compound, space group, case, functional, result
monoclinic KBe₂F₅, "C2, No. 5", +0.5% axial strain in the [001] direction, PBEsol, ΔE vs. the undeformed cell -0.034 meV atom⁻¹; uniaxial stress σ (positive in tension) 0.101 GPa
Mo2Ir3Co3, Pm, "+1.5% uniaxial strain along [100], other dimensions held", PET-OMat-S (machine-learned potential), ΔE vs. the undeformed cell 4.210 meV atom⁻¹; uniaxial stress σ (positive in tension) 6.567 GPa
Ag5SbS4, C2/m, -2% uniaxial strain along [100], PBEsol, ΔE vs. the undeformed cell 1.848 meV atom⁻¹; uniaxial stress σ (positive in tension) -1.462 GPa
cubic SiN₂, "Pa3̄, No. 205", biaxially strained by +1.2% in the (001) plane, PET-OMAD-S+D3(BJ) (machine-learned potential), ΔE vs. the undeformed cell 5.278 meV atom⁻¹; half-trace of the in-plane stress tensor (compression negative) 9.529 GPa